First-principles data

Compound & Space group & Method & Result \\
\hline
Cu12 Ir1 O16 P3 & #1 & r2SCAN meta-GGA & magnetic moment 0.00 μB/atom \\
Ga2 In2 K1 & #139 & r2SCAN+rVV10 & formation energy -0.22 eV/atom \\
Cd1 Ru1 Te4 & #10 & r2SCAN meta-GGA & bulk modulus 37 GPa \\
O6 Sn1 Sr4 & #64 & r2SCAN meta-GGA & calculated band gap 3.89 eV \\